First-principles data

| Compound | Space group | Theory | Formation energy from the elements [eV per atom] |
|---|---|---|---|
| Sr2Ti2O5 | P4/mmm | r²SCAN | -3.18 |